DFT results

[hybrid DFT (HSE06)] Nb-Pt compound NbPt2 (Immm), substitutional Sb impurity at the Nb site (Sb_Nb), 1 in 9: substitution energy = 2.24 eV
[DFT (r2SCAN)] Hf-Ti-Ir-Zn compound HfTiIr4Zn2 (P4/mmm), neutral Ti antisite on the Ir site (Ti_Ir), 32-atom cell, from the pure elements: formation energy = 1.66 eV
[hybrid DFT (HSE06)] Ti-Pt compound TiPt7 (C2/m): density of states within about 0.4 eV of the Fermi level = 0.594 states/eV per atom
[HSE12s] CaMg2Cu2 (C2/m), (010) surface, 8.1 Å film (remark: doubtful: it includes the strain energy of another functional's geometry): surface energy = 0.81 J/m²
[hybrid DFT (HSE06)] MgSc2In (Pmmm), (110) surface, 10.3 Å film: work function = 3.89 eV
[vdW-DF-cx] Sc-Pd-Ga compound Sc3PdGa2, (101) surface slab, about 9 Å thick ({310} on the underlying cubic axes): work function = 3.11 eV
[DFT (r2SCAN)] Cd3SnSe4 (cadmium tin selenide) (I-42m), substitutional Li impurity at the Sn site (Li_Sn), 1 in 4 (remark: doubtful): net spin moment of the cell = 0.111 μB, largest spin moment on one atom = 0.069 μB
[rVV10] ZrSnPtS6 (zirconium tin platinum sulfide) (Cm): hole mass (harmonic mean over directions) = 0.610 m_e, shear modulus (Hill average) = 22.15 GPa, Young's modulus (Hill average) = 55.91 GPa, Poisson's ratio (Hill average) = 0.262
[DFT (LDA)] Ca-Cu-Al compound CaCu2Al2 (I4/mmm): density of states within about 0.4 eV of the Fermi level = 0.488 states/eV per atom
[PBEsol+DMFT] 1T-VS2 (P-3m1), F substituting for S, 5.56% F: largest lasting moment of a d shell in the paramagnet = 0.695 μB, largest instantaneous moment of a d shell = 1.907 μB
[DFT-PBEsol] Mn3Si (Fm-3m), (110) surface, 7.9 Å film: density of states within about 0.2 eV of the Fermi level = 1.116 states/eV per atom, spin polarisation near the Fermi level = 14.62 %, largest spin moment on one atom = 1.866 μB
[DFT (r2SCAN)] Sc2C3N6 (R-3c), substitutional Ti impurity at the Sc site (Ti_Sc), 1 in 8 (remark: doubtful: the run may have ended in a false, metastable or unconverged electronic or spin state): largest spin moment on one atom = 0.727 μB
[DFT-PBEsol] Fe-Pd compound Fe3Pd5 (P4/mmm), (1 1 0) surface, 7.6 Å film: surface energy = 2.09 J/m²
[DFT-PBEsol] Ca2GeSiN4 (I-4), substitutional Bi impurity at the Si site (Bi_Si), 1 in 4: net spin moment of the cell = 0.963 μB, largest spin moment on one atom = 0.139 μB
[hybrid DFT (HSE06)] PtAu (P4/nmm), (001) surface, 8.1 Å film (remark: doubtful: it includes the strain energy of another functional's geometry): surface energy = 1.02 J/m²
[hybrid DFT (HSE06)] MnCr2TaO8 (manganese chromium tantalum oxide), (010) surface slab, about 10 Å thick (on the ordered crystal's own axes), with S for the outermost O (remark: doubtful: the cells may differ in a second way, such as a distortion that only some of them made, so their differences needn't come from the stated change): density of states within about 0.2 eV of the Fermi level = 0.132 states/eV per atom, spin polarisation near the Fermi level = -94.46 %, largest spin moment on one atom = 3.616 μB
[DFT (r2SCAN)] Li4Tl2ICl5 (I-42m) (remark: doubtful): hole mass (harmonic mean over directions) = 1.831 m_e
[M06-SX] Hf3S2Se3Te (Cm), neutral Te antisite on the S site (Te_S) (site 2 of 2), 27-atom cell: calculated widest gap near the Fermi level = 0.876 eV, calculated gap between filled and empty levels = 0.876 eV
[SG4] Mo-Al compound Mo3Al8 (C2/m), substitutional Cd impurity at the Al site (Cd_Al) (site 2 of 4), 1 in 24: density of states within about 0.4 eV of the Fermi level = 0.304 states/eV per atom
[PBEsol+DMFT] Mn4SnSb3 (manganese tin antimonide) (P-6m2), neutral Mn-site vacancy (V_Mn) (next to 2 Mn and 6 Sb), 32-atom cell: largest lasting moment of a d shell in the paramagnet = 2.938 μB, largest instantaneous moment of a d shell = 3.205 μB
[DFT (r2SCAN)] Y-Rh-In compound Y3Rh2In (P4/mmm), (1 1 0) surface, 7.2 Å film: surface energy = 1.19 J/m²
[DFT-PBEsol] Mg-Ru-Pd-Sn compound Mg3RuPd2Sn3 (P-62m) (remark: without LO-TO splitting): highest zone-center phonon = 256 cm⁻¹
[hybrid DFT (HSE06)] Mg5Zn4Al4 (I4/m), (101) surface, 11.3 Å film: work function = 3.82 eV
[DFT-PBEsol] CsCuCdS2 (cesium copper cadmium sulfide) (Cmme): formation energy = -0.73 eV per atom
[HISS+SOC] SrScAgTe3 (strontium scandium silver telluride) (P21/m), (0 0 1) surface, 9.5 Å film: ionization energy = 5.61 eV
[DFT (r2SCAN)] GST124 (R3m), substitutional Cl impurity at the Te site (Cl_Te) (next to 6 Sb), 1 in 28: calculated widest gap near the Fermi level = 0.311 eV, calculated gap between filled and empty levels = 0.000 eV
[hybrid DFT (HSE06)] indium(III) antimonide (P3m1), substitutional Te impurity at the Sb site (Te_Sb), 1 in 18: calculated widest gap near the Fermi level = 0.219 eV, calculated gap between filled and empty levels = 0.000 eV; vs observed: undoped InSb (sphalerite, F-43m): band gap 0.17 eV (300 K, direct)
[DFT (r2SCAN)] B2 YZn: lattice constant a = 3.566 Å; vs observed: a = 3.577 Å (CsCl type, 298 K)
[DFT-PBEsol] Rb6Zr3S2F16 (P1), middle pair: shortest distance between the two S atoms = 2.089 Å
[optPBE-vdW] ordered Mg0.25Zn0.75Te, (11-20) surface slab, about 11 Å thick: ionization energy = 5.53 eV
[BEEF-vdW] Y3ZnN (Pnma) (remark: doubtful: the average over energy may be far from the value at the Fermi level itself, and can even change the other way): density of states within about 0.4 eV of the Fermi level = 0.393 states/eV per atom
[DFT-PBEsol] ordered Si0.5Ge0.125Sn0.375 (P3m1): formation energy = 0.13 eV per atom